{"formula": "KPO3", "sg": "P213", "xc": "r2SCAN", "bulk elastic modulus [GPa]": 25}